Calculated properties

PtCuGaMg in F-43m | DFT (r2SCAN) | calculated density: 10.12 g/cc | avg. NN distance r_NN: 2.659 angstrom | unit cell dimension a: 6.141 angstrom | average of the 8 shortest interatomic distances from the Mg site: 2.659 angstrom
CdPtPd2 in #123 | DFT (r2SCAN) | calculated density: 13.57 g/cc | avg. NN distance r_NN: 2.800 angstrom | unit cell dimension a: 4.068 angstrom | c-axis length: 3.847 angstrom | average of the 12 shortest interatomic distances from the Cd site: 2.825 angstrom
vanadium disulfide in #205 | r2SCAN+D3(BJ) | calculated density: 3.792 g/cc | avg. NN distance r_NN: 2.243 angstrom | unit cell dimension a: 5.863 angstrom | shortest interatomic distance involving V: 2.475 angstrom
SrNi2Ga2 in #70 | DFT (r2SCAN) | calculated density: 6.135 g/cc | avg. NN distance r_NN: 2.522 angstrom | unit cell dimension a: 5.777 angstrom | lattice parameter b: 10.39 angstrom | c-axis length: 12.42 angstrom | shortest interatomic distance involving Ni: 2.352 angstrom
Co2PtMn in #47 | DFT (PBEsol) (remark: not the ground state) | calculated density: 13.23 g/cc | avg. NN distance r_NN: 2.443 angstrom | unit cell dimension a: 2.592 angstrom | lattice parameter b: 3.414 angstrom | c-axis length: 5.218 angstrom | average of the 12 shortest interatomic distances from the Mn site: 2.501 angstrom
Ni5CuAl4 in #123 | DFT (r2SCAN) | calculated density: 6.688 g/cc | avg. NN distance r_NN: 2.459 angstrom | unit cell dimension a: 2.871 angstrom | c-axis length: 14.01 angstrom | average distance from the Al site to the atoms in its nearest-neighbour shell: 2.572 angstrom
TiCo2CuAlGa in #38 | DFT (r2SCAN) | calculated density: 7.302 g/cc | avg. NN distance r_NN: 2.480 angstrom
NbW2Al5 in #123 | DFT (r2SCAN) | calculated density: 8.011 g/cc | avg. NN distance r_NN: 2.760 angstrom | unit cell dimension a: 3.903 angstrom | c-axis length: 8.103 angstrom | average of the 12 shortest interatomic distances from the Nb site: 2.811 angstrom
Ru3Ir2PdNi6 in #25 | DFT (PBEsol) | calculated density: 13.02 g/cc | avg. NN distance r_NN: 2.540 angstrom | unit cell dimension a: 3.624 angstrom | lattice parameter b: 3.684 angstrom | c-axis length: 10.95 angstrom | average of the 12 shortest interatomic distances from the Ru site: 2.583 angstrom
ScMn2In4 in #139 | DFT (r2SCAN) (remark: doubtful: two programs disagree under PBEsol) | calculated density: 7.052 g/cc
Ni3Au2AgSb2 in #38 | DFT (r2SCAN) | calculated density: 11.29 g/cc | avg. NN distance r_NN: 2.614 angstrom | unit cell dimension a: 4.038 angstrom | lattice parameter b: 6.620 angstrom | c-axis length: 10.14 angstrom | average of the 12 shortest interatomic distances from the Sb site: 2.912 angstrom
MoWIr4In2 in #123 | DFT (r2SCAN) | calculated density: 16.73 g/cc | avg. NN distance r_NN: 2.753 angstrom | unit cell dimension a: 4.065 angstrom | c-axis length: 7.679 angstrom | average of the 12 shortest interatomic distances from the In site: 2.880 angstrom